DFT results

At the r2SCAN+rVV10 with HSE06 band edges level, P31c Si3N4(10-10) on F-43m CdTe(110) shows a hole barrier from the film into the substrate of -1.50 eV and an electron barrier from the substrate into the film of 3.35 eV.
At the r2SCAN+rVV10 with HSE06 band edges level, the Rb₃AuO(110) (Pm3̄m)/MgCl₂(0001) (P3̄m1) heterojunction shows a hole barrier from the film into the substrate of 6.43 eV and an electron barrier from the substrate into the film of 0.405 eV.
At the r2SCAN+rVV10 with HSE06 band edges level, the KBr(100) (Fm3̄m)/Cu₂CdGeS₄(110) (Pmn2₁) heterojunction shows a hole barrier from the film into the substrate of -1.77 eV and an electron barrier from the substrate into the film of 2.05 eV.
According to r2SCAN+rVV10 with HSE06 band edges, the ZnGa₂O₄(100) (Fd3̄m)/CoCr₂O₄(100) (Fd3̄m) heterojunction has a hole barrier from the film into the substrate of -1.56 eV and an electron barrier from the substrate into the film of -0.992 eV.
At the r2SCAN+rVV10 with HSE06 band edges level, the HfPdSn(100) (F4̄3m)/PtGeSe(010) (Pca2₁) heterojunction shows a hole barrier from the film into the substrate of 0.431 eV and an electron barrier from the substrate into the film of 0.114 eV.
At the r2SCAN+rVV10 with HSE06 band edges level, P63mc ZnO(11-20) on Cmce Bi2TeO6(010) shows a hole barrier from the film into the substrate of 0.199 eV and an electron barrier from the substrate into the film of -0.245 eV.
At the r2SCAN+rVV10 with HSE06 band edges level, the AgCl(100) (Fm3̄m)/BaZnF₄(010) (Cmc2₁) heterojunction shows a hole barrier from the film into the substrate of 3.17 eV and an electron barrier from the substrate into the film of -1.64 eV.
According to r2SCAN+rVV10 with HSE06 band edges, F-43m CdSe(110) on Ia-3 Gd2O3(110) (remark: 4f levels left out) has a hole barrier from the film into the substrate of 1.73 eV and an electron barrier from the substrate into the film of -2.27 eV.
At the r2SCAN+rVV10 with HSE06 band edges level, the GeS(001) (Pnma)/CuBSe₂(101) (I4̄2d) heterojunction shows a hole barrier from the film into the substrate of 0.117 eV and an electron barrier from the substrate into the film of -0.539 eV.
At the r2SCAN+rVV10 with HSE06 band edges level, the CaTiO₃(100) (Pnma)/Y₂O₃(110) (Ia3̄) heterojunction shows a hole barrier from the film into the substrate of -1.02 eV and an electron barrier from the substrate into the film of -2.78 eV.
At the r2SCAN+rVV10 with HSE06 band edges level, the LiBr(100) (Fm3̄m)/Ga₂AsP(001) (P4̄m2) [zincblende (100)] heterojunction shows a hole barrier from the film into the substrate of -2.55 eV and an electron barrier from the substrate into the film of 1.82 eV.
According to r2SCAN+rVV10 with HSE06 band edges, the NaRhO₂(0001) (R3̄m)/HfSe₂(0001) (P3̄m1) heterojunction has a hole barrier from the film into the substrate of -0.310 eV and an electron barrier from the substrate into the film of 1.94 eV.
At the r2SCAN+rVV10 with HSE06 band edges level, Cmm2 V2MoO8(010) on Cmcm Ta3N5(001) shows a hole barrier from the film into the substrate of -1.44 eV and an electron barrier from the substrate into the film of -1.72 eV.
According to r2SCAN+rVV10 with HSE06 band edges, the CuAlS₂(101) (I4̄2d)/AgGaS₂(110) (I4̄2d) heterojunction has a hole barrier from the film into the substrate of 0.330 eV and an electron barrier from the substrate into the film of 1.19 eV.
At the r2SCAN+rVV10 with HSE06 band edges level, the CaF₂(111) (Fm3̄m)/K₂MgH₄(001) (I4/mmm) heterojunction shows a hole barrier from the film into the substrate of -5.06 eV and an electron barrier from the substrate into the film of -0.168 eV.
At the r2SCAN+rVV10 with HSE06 band edges level, the SrF₂(111) (Fm3̄m)/RbLuSe₂(0001) (R3̄m) heterojunction shows a hole barrier from the film into the substrate of -7.04 eV and an electron barrier from the substrate into the film of -0.624 eV.